DFT results

beta-Cu2HgI4, -1.5% uniaxial strain along [001] / GFN1-xTB (tight binding) / strain energy 0.489 meV atom⁻¹ / uniaxial stress (tension positive) -0.314 GPa
BN [F-43m], -0.5% uniaxial strain along [111] / non-SCC DFTB (tight binding) / strain energy 0.342 meV atom⁻¹ / uniaxial stress (tension positive) -3.485 GPa
rhombohedral GaLa4Mg3 [R-3m, #166], -1.5% uniaxial strain along [1-100] / MACE-MPA-0 (machine-learned potential) / strain energy 1.159 meV atom⁻¹ / uniaxial stress (tension positive) -0.835 GPa
orthorhombic HgP2 [Pna21, #33], -0.75% uniaxial strain along [001] / r2SCAN / strain energy 0.270 meV atom⁻¹ / uniaxial stress (tension positive) -0.495 GPa
trigonal O2SSc2 [P-3m1, #164], -1.5% uniaxial strain along [0001] / PBEsol / strain energy 1.921 meV atom⁻¹ / uniaxial stress (tension positive) -2.921 GPa
CoPdGe4 [R-3m], -3% biaxial strain in the (0001) plane / r2SCAN (remark: doubtful) / strain energy 3.467 meV atom⁻¹
SrPdO3 [C2/m], +2% biaxial strain in the (010) plane, other dimensions held / LDA / strain energy 8.708 meV atom⁻¹ / ⟨σ_∥⟩ (tension positive) 5.161 GPa
ZrS2 [R-3m], -2% biaxial strain in the (0001) plane / MACE-MPA-0+D3(BJ) (machine-learned potential) / strain energy 10.13 meV atom⁻¹ / ⟨σ_∥⟩ (tension positive) -3.724 GPa
monoclinic Ga4PSb3 [Cm, #8], -2.4% biaxial strain in the (001) plane, other dimensions held / CHGNet 0.3.0 (machine-learned potential) / strain energy 9.596 meV atom⁻¹ / ⟨σ_∥⟩ (tension positive) -2.441 GPa
monoclinic Ga4S2SeTe [Cm, #8], +1% biaxial strain in the (100) plane / vdW-DF-C09 / strain energy 1.617 meV atom⁻¹ / ⟨σ_∥⟩ (tension positive) 1.018 GPa
Zn2Ga2O5 [R3m], +3% biaxial strain in the (10-10) plane / r2SCAN+D4 / strain energy 14.05 meV atom⁻¹ / ⟨σ_∥⟩ (tension positive) 6.907 GPa
tetragonal CCo2RuSc [P4/mmm, #123], +2% biaxial strain in the (001) plane, other dimensions held / HSE06 (remark: doubtful) / strain energy 11.62 meV atom⁻¹ / ⟨σ_∥⟩ (tension positive) 7.493 GPa
tetragonal AlInP2 [P-4m2, #115], +1.5% biaxial strain in the (110) plane / GFN1-xTB (tight binding) / strain energy 2.788 meV atom⁻¹ / ⟨σ_∥⟩ (tension positive) 1.242 GPa
orthorhombic AsBa4BiO8 [Cmmm, #65], -0.75% uniaxial strain along [100] / PBEsol / strain energy 0.361 meV atom⁻¹ / uniaxial stress (tension positive) -0.942 GPa
rhombohedral Ag2InSb2Sn [R3m, #160], -0.75% uniaxial strain along [0001] / PET-OMat-S (machine-learned potential) / strain energy 0.133 meV atom⁻¹ / uniaxial stress (tension positive) -0.195 GPa
hexagonal MoN2 [P63/mmc, #194], +2.4% uniaxial strain along [11-20] / r2SCAN+rVV10 / strain energy 7.216 meV atom⁻¹ / uniaxial stress (tension positive) 10.28 GPa
beta-Mg2Si, +2.4% uniaxial strain along [001], other dimensions held / r2SCAN / strain energy 4.735 meV atom⁻¹ / uniaxial stress (tension positive) 2.932 GPa
alpha-PbO2-type GeO2, -0.75% biaxial strain in the (001) plane / rigid-ion Morse (force field) / strain energy 1.550 meV atom⁻¹ / ⟨σ_∥⟩ (tension positive) -3.602 GPa
tetragonal Fe2Hf3Ni [P4/mmm, #123], +3% uniaxial strain along [100], other dimensions held / WC (remark: doubtful) / strain energy 12.56 meV atom⁻¹
RbSc2Cl7 [Cmmm], -1.5% biaxial strain in the (001) plane / r2SCAN+D3(BJ) / strain energy 4.062 meV atom⁻¹ / ⟨σ_∥⟩ (tension positive) -1.726 GPa
trigonal Al2InN3 [P3m1, #156], +2.25% biaxial strain in the (10-10) plane, other dimensions held / PBEsol / strain energy 15.20 meV atom⁻¹ / ⟨σ_∥⟩ (tension positive) 8.574 GPa
rhombohedral Si7Sn [R3, #146], +1.5% biaxial strain in the (0001) plane / GFN1-xTB (tight binding) / strain energy 4.166 meV atom⁻¹ / ⟨σ_∥⟩ (tension positive) 2.157 GPa
wurtzite CdSe [P63mc, #186], +1% biaxial strain in the (10-10) plane / PET-OMat-S (machine-learned potential) / strain energy 1.261 meV atom⁻¹ / ⟨σ_∥⟩ (tension positive) 0.665 GPa
orthorhombic AsIn5NP3 [Imm2, #44], -3% uniaxial strain along [100] / r2SCAN / strain energy 6.755 meV atom⁻¹ / uniaxial stress (tension positive) -3.013 GPa
B1 AlN, +0.5% biaxial strain in the (001) plane / WC / strain energy 0.520 meV atom⁻¹ / ⟨σ_∥⟩ (tension positive) 2.402 GPa
monoclinic CdP4Zn [Pc, #7], +4.5% shear strain between [010] and [001] / PBEsol / strain energy 4.941 meV atom⁻¹ / stress in shear 1.671 GPa
hexagonal SiSn [P-6m2, #187], -2% biaxial strain in the (0001) plane / PET-OMAD-S (machine-learned potential) / strain energy 8.680 meV atom⁻¹ / ⟨σ_∥⟩ (tension positive) -2.643 GPa
RbNa2SbO4 [I-42m], +3% biaxial strain in the (001) plane, other dimensions held / r2SCAN+D3(BJ) / strain energy 11.13 meV atom⁻¹ / ⟨σ_∥⟩ (tension positive) 3.297 GPa
orthorhombic O5Ta2 [Cmmm, #65], +2.4% biaxial strain in the (100) plane / r2SCAN+rVV10 / strain energy 24.19 meV atom⁻¹ / ⟨σ_∥⟩ (tension positive) 11.32 GPa
monoclinic BiO3Sc [Cc, #9], +1.5% biaxial strain in the (001) plane / PET-OMAD-S (machine-learned potential) / strain energy 2.547 meV atom⁻¹ / ⟨σ_∥⟩ (tension positive) 1.953 GPa
trigonal AlPSi [P3m1, #156], -4.5% uniaxial strain along [0001], other dimensions held / PBEsol / strain energy 23.67 meV atom⁻¹ / uniaxial stress (tension positive) -8.381 GPa
trigonal GaInO6Sc2 [P-3m1, #164], -2% uniaxial strain along [0001] / PBEsol / strain energy 3.707 meV atom⁻¹ / uniaxial stress (tension positive) -4.705 GPa